Al2InN3 in Cmc21, neutral Al-on-In antisite, 48-atom cell, from the pure elements by RPBE (remark: doubtful: it includes the strain energy of another functional's geometry) -> formation energy -2.65 eV
Rb₂SbBr₆ in Fm3̄m, #225, neutral C at an interstitial site (Cᵢ), 36-atom supercell, elemental reference states by PBEsol -> formation energy 3.55 eV
InAlSc₃YAs₆ in Pmm2, #25, neutral missing As atom (v_As) (site 3 of 6), 24-atom supercell, elemental reference states by MACE-MPA-0 (machine-learned potential) -> formation energy 1.57 eV
Rh₃LiNa₂O₆ in C2/m, #12, neutral missing Na atom (v_Na), 36-atom supercell, elemental reference states by r2SCAN+D3(BJ) (remark: doubtful: it includes the strain energy of another functional's geometry) -> formation energy 2.88 eV
AuLi₂Ge in F4̄3m, #216, neutral antisite Au on the Li sublattice (Au_Li) (next to 4 Ge and 4 Li), 32-atom supercell, elemental reference states by MACE-MPA-0 (machine-learned potential) -> formation energy 0.90 eV
Al₄SbAs₃ in P4̄3m, #215, neutral antisite Al on the As sublattice (Al_As), 32-atom supercell, elemental reference states by r2SCAN (remark: doubtful: it includes the strain energy of another functional's geometry) -> formation energy 3.49 eV
2H-MoSe₂, neutral missing Se atom (v_Se), in the selenium-rich limit, using a cell of 24 atoms by LDA (remark: doubtful: it includes the strain energy of another functional's geometry) -> formation energy 3.22 eV
Si₆CGe₅ in P3m1, #156, neutral missing Si atom (v_Si) (site 6 of 6), 36-atom supercell, elemental reference states by PBE -> formation energy 2.76 eV
PbAuYMg in I4̄m2, #119, neutral antisite Au on the Pb sublattice (Au_Pb), in-plane strain: -1% biaxial, plane: (001), cell size: 32 atoms, μ_i = μ_i(pure element) by PBE -> formation energy -1.24 eV
MoTiSSe₃ in P3m1, #156, neutral missing S atom (v_S), 24-atom supercell, elemental reference states by PBE+D3(BJ) -> formation energy 3.70 eV
Ga4P3N in P-43m, neutral P-on-Ga antisite, 32-atom cell, from the pure elements by PBE -> formation energy 1.23 eV
SnMg₄SiO₈ in F4̄3m, #216, neutral missing O atom (v_O) (next to 1 Si), 28-atom supercell, elemental reference states by PBE -> formation energy 5.98 eV
Al₆PAs₅ in Cm, #8, neutral missing As atom (v_As) (site 3 of 5), 24-atom supercell, elemental reference states by r2SCAN (remark: doubtful: it includes the strain energy of another functional's geometry) -> formation energy 4.23 eV
Re₂C in P6₃/mmc, #194, neutral O at an interstitial site (Oᵢ), in the carbon-rich limit, using a cell of 24 atoms by MACE-MPA-0 (machine-learned potential) -> formation energy 2.55 eV
ZrHfGe₂O₈ in C2, #5, neutral antisite Hf on the Ge sublattice (Hf_Ge) (site 1 of 2), 24-atom supercell, elemental reference states by PW91 (remark: doubtful: it includes the strain energy of another functional's geometry) -> formation energy -5.42 eV
MoWTa₂Se₈ in Pmm2, #25, neutral missing Ta atom (v_Ta) (site 2 of 2), 24-atom supercell, elemental reference states by PET-OMat-S (machine-learned potential) (remark: doubtful: it includes the strain energy of another functional's geometry) -> formation energy 4.84 eV
Hf₂S₂SeTe in P3m1, #156, neutral Li at an interstitial site (Liᵢ), 24-atom supercell, elemental reference states by r2SCAN (remark: doubtful: it includes the strain energy of another functional's geometry) -> formation energy -1.27 eV
La4MgOS6 in P63mc, neutral Mg-on-La antisite (10-fold site), 24-atom cell, from the pure elements by PBE -> formation energy 4.24 eV
zinc-blende BeSe, neutral Se self-interstitial (Seᵢ), in the selenium-rich limit, using a cell of 54 atoms by PBEsol -> formation energy 4.22 eV
WNbS₂Se₂ in P6̄m2, #187, neutral O at an interstitial site (Oᵢ), 24-atom supercell, elemental reference states by LDA (remark: doubtful: it includes the strain energy of another functional's geometry) -> formation energy -1.14 eV
Ge₅Si₂C in P3m1, #156, neutral missing C atom (v_C), 32-atom supercell, elemental reference states by rev-vdW-DF2 -> formation energy -2.27 eV
PbCl₂ in Fm3̄m, #225, neutral Cu at an interstitial site (Cuᵢ), in the chlorine-rich limit, using a cell of 24 atoms by PBE (remark: doubtful: it includes the strain energy of another functional's geometry) -> formation energy 2.47 eV
Al₂Ga₂SiO₈ in C2/m, #12, neutral missing Al atom (v_Al), 26-atom supercell, elemental reference states by PBE+D3 (remark: doubtful: it includes the strain energy of another functional's geometry) -> formation energy 12.50 eV
ZrTe₂ in P3̄m1, #164, neutral O at an interstitial site (Oᵢ), in the tellurium-rich limit, using a cell of 27 atoms by r2SCAN (remark: doubtful: it includes the strain energy of another functional's geometry) -> formation energy -1.95 eV